Simulation summary

PET-OMat-S (machine-learned potential) predicts that MoIn2O6 (P-31m) has a G_VRH of 85.04 GPa, a polycrystalline Young's modulus (Hill) of 219.7 GPa, a C11 of 295.2 GPa, a C12 of 131.0 GPa, a C13 of 126.3 GPa and a C33 of 233.6 GPa. PET-MAD-S 1.6 (machine-learned potential) predicts that wurtzite BP has a G_VRH of 158.3 GPa, a polycrystalline Young's modulus (Hill) of 361.5 GPa, a C11 of 400.9 GPa, a C12 of 72.97 GPa, a C13 of 30.88 GPa and a C33 of 444.1 GPa. In the lab, BP (F-43m) shows a shear modulus of 136 GPa and a Young's modulus of 324 GPa. PET-OMat-S (machine-learned potential) gives Al2ScIn3N6 (P31m) a G_VRH of 69.15 GPa, a polycrystalline Young's modulus (Hill) of 178.6 GPa, a C11 of 237.2 GPa, a C12 of 104.5 GPa, a C13 of 85.60 GPa and a C33 of 256.3 GPa. MACE-MPA-0 (machine-learned potential) gives NiMoSi (F-43m) (in the NbNiSi lattice) a G_VRH of 46.61 GPa, a polycrystalline Young's modulus (Hill) of 128.1 GPa, a C11 of 227.1 GPa, a C12 of 139.8 GPa, a C44 of 48.73 GPa and a Poisson's ratio (Hill) of 0.374. SevenNet-l3i5 (machine-learned potential) gives La2CH (R-3m) a G_VRH of 26.10 GPa, a polycrystalline Young's modulus (Hill) of 67.40 GPa, a C11 of 100.5 GPa, a C12 of 37.31 GPa, a C13 of 34.36 GPa and a C33 of 76.29 GPa. MACE-MPA-0 (machine-learned potential) predicts that ordered RbIn0.5Ga0.5Se2 (I-42m) has a G_VRH of 10.30 GPa, a polycrystalline Young's modulus (Hill) of 26.03 GPa, a C11 of 30.38 GPa, a C12 of 10.81 GPa, a C13 of 3.92 GPa and a C33 of 74.94 GPa. MACE-MPA-0 (machine-learned potential) predicts that cubic perovskite CaCsCl3 (Pm-3m) has a G_VRH of 12.24 GPa, a polycrystalline Young's modulus (Hill) of 31.24 GPa, a C11 of 49.24 GPa, a C12 of 10.31 GPa, a C44 of 8.89 GPa and a Poisson's ratio (Hill) of 0.276. DFT (PBEsol) predicts that SnCu3CdSiO8 (R3m) has a G_VRH of 31.47 GPa, a polycrystalline Young's modulus (Hill) of 87.92 GPa, a C11 of 193.0 GPa, a C12 of 133.2 GPa, a C13 of 115.1 GPa and a C33 of 172.4 GPa. PET-OMat-S (machine-learned potential) gives fcc Cu a G_VRH of 48.93 GPa, a polycrystalline Young's modulus (Hill) of 132.0 GPa, a C11 of 177.9 GPa, a C12 of 128.9 GPa and a C44 of 77.52 GPa. When it is measured, the shear modulus is 48.3 GPa (293 K, 99.9% purity), the Young's modulus is 117 GPa (hard temper), the C11 is 169 GPa (cubic, single crystal, 298 K, adiabatic), the C12 is 121.4 GPa (fcc) and the C44 is 75.7 GPa (fcc). PET-OMat-S (machine-learned potential) predicts that Au3Fe3O8 (R32) has a G_VRH of 24.34 GPa, a polycrystalline Young's modulus (Hill) of 69.05 GPa, a C11 of 172.9 GPa, a C12 of 112.1 GPa, a C13 of 134.6 GPa and a C33 of 164.5 GPa. SevenNet-l3i5 (machine-learned potential) predicts that YScN2 (C2/m) has a G_VRH of 116.3 GPa and a polycrystalline Young's modulus (Hill) of 285.5 GPa. DFT (PBE) predicts that fluorite-type HgF2 has a G_VRH of 9.04 GPa, a polycrystalline Young's modulus (Hill) of 26.19 GPa, a C11 of 133.7 GPa, a C12 of 61.87 GPa, a C44 of 1.68 GPa and a Poisson's ratio (Hill) of 0.449.